Computed values

compound & functional & result \\
\hline
Fm-3m SrS(100) on Fm-3m MgS(100) & r²SCAN+rVV10 with HSE06 band edges & valence offset (film less substrate) 0.503 eV; conduction offset (film less substrate) 0.0851 eV \\
cubic CdS (110)/hexagonal MoSe₂ (0001) interface & r²SCAN+rVV10 & work of separation 0.269 J/m²; shortest distance across 3.37 Å; interface dipole 0.219 eV \\